DFT results

In8As7PS32 (111) surface [P-4] by r²SCAN+rVV10 => E_surf 0.47 J/m^2
Pb10Ir6O27 [R3m], neutral vacancy on the O sublattice by r2SCAN => M_tot(with vacancy) − M_tot(pristine) 0.00 μ_B
LiCo2Ni6Ga9As2 [P2/m] by PBEsol => average volume per atom 13.4 Å³ per atom
CaSiP2 [I-42d] by HSEsol => magnetic moment per atom 0.00 Bohr magnetons per atom